Compound, Symmetry, Method, Theoretical band gap [eV]
Ti3Cu4Si2, "P-62m, no. 189", HSE12s, 0.00
Ti3Cr2Si2C7, "R3m, no. 160", DFT (PBEsol), 0.00
Ca2Ru, Fm-3m, DFT (r2SCAN), 0.00
MoMn2Si, "Fm-3m, no. 225", DFT (PBEsol), 0.00